We ran hybrid DFT (HSE06) on AuS2Br [C2221] and found that its theoretical E$_{g}$ (1L) is 1.67 eV.